formula	symmetry	theory	result	experiment
LaPdCu4	F-43m	r2SCAN meta-GGA	plasma energy ħω_p 4.19 eV; root-mean-square Fermi velocity 4.01 ×10⁵ m/s; ρ0 × λ 12.5 ×10⁻¹⁶ Ω m²	-
Sc2V4Cu3C3	C2/c	r2SCAN meta-GGA	plasma energy ħω_p 2.69 eV; root-mean-square Fermi velocity 2.09 ×10⁵ m/s; ρ0 × λ 15.1 ×10⁻¹⁶ Ω m²; minimum plasma frequency 2.29 eV; maximum plasma energy ħω_p 3.01 eV; ρ0λ along the best axis 12.4 ×10⁻¹⁶ Ω m²	-
monoclinic Ti₄TaIr	#12	r2SCAN meta-GGA	average QTAIM charge of Ti 0.92 e; average QTAIM charge of Ta -0.88 e; average QTAIM charge of Ir -2.81 e	-
tetragonal Cr₅Os	#123	r2SCAN meta-GGA	average Bader volume of Cr 11.7 Å3; average Bader volume of Os 18.6 Å3	-
monoclinic Sr₂ScHfAs₄	#10	r²SCAN+rVV10	real relative permittivity (n² − k²) at 633 nm 4.5; dielectric loss factor ε″ at 633 nm wavelength 9.5	-
rhombohedral K₃PdIn₃O₈	#166	HSE06 hybrid DFT	computed energy band gap 3.10 eV	-
triclinic C₃₀H₃₂N₂	#2	HSE06 hybrid DFT	computed energy band gap 4.58 eV	-
monoclinic Ba₄Bi₅As₂	#10	r²SCAN+rVV10	average QTAIM charge of Ba 1.27 e; average QTAIM charge of Bi -0.65 e; average QTAIM charge of As -0.92 e	-
Y3CrO6	R-3	r²SCAN+U	band gap pressure coefficient 16.0 meV/GPa; computed band-gap deformation potential dE_g/d ln V -2.55 eV; computed hydrostatic deformation potential of the lowest direct gap (dE/d ln V) -2.55 eV; volume scaling exponent of the magnetic moment 0.16; bulk modulus 159 GPa	-
MgPH	C2	HSE06 hybrid DFT	computed smallest valence-to-conduction band separation at the same k-point 3.28 eV; computed fundamental gap including spin–orbit effects 2.85 eV	-
hexagonal Sc₄SnC₂Sb	#187	r2SCAN meta-GGA	distance between the nearest scandium and carbon atoms 2.29 Å; distance between the nearest scandium and antimony atoms 3.08 Å; distance between the nearest scandium and tin atoms 3.15 Å	-
monoclinic Bi₂S₃ (bismuth sulfide)	#12	r²SCAN+rVV10 shifted to the HSE06 gap	RI (long-wavelength limit) 3.47; ε∞ 12.0; n(589 nm) 4.32; static electronic birefringence 0.132; birefringence Δn at 589 nm 0.236; lowest photon energy with direct absorption coefficient α_dir ≥ 1 μm⁻¹ 1.81 eV	Bi2S3 (orthorhombic, Pnma): electronic permittivity 10.9